Simulation summary

| Compound | System | Functional | Remark | Result |
|---|---|---|---|---|
| amorphous InGaZnO4 | O atom (of a hydroxyl; neighbours Ga at 1.88 Å (which has 4 O), Zn at 2.28 Å (5 O), In at 2.31 Å (3 O); H at 1.021 Å; 1.02 Å from the defect) at interstitial H (charge -1; as a hydroxyl; nearest metals Ga at 2.3 Å, Ga at 2.5 Å, Zn at 2.8 Å, In at 2.9 Å and In at 3.0 Å) | r²SCAN ΔSCF | a learned potential made the glass; it may ionize in a larger cell; metals trap two of the electrons, and in HSE06 such forms are almost never as stable as charge +1; includes a lasting rearrangement of the glass; without the cell's charged background, about 0.2 eV higher per unit of positive charge | core-level O 1s binding-energy shift (relative to its element's mean in the defect-free film) 1.08 eV |
| SiHMe3 adsorbed on amorphous SiO2 with 4.1 Si-CH3 per nm² | coverage 0.69 per nm², intact | r²SCAN+rVV10 | one small patch, and a learned potential made the glass | shortest nonbonded distance from adsorbate H to surface O 2.40 Å |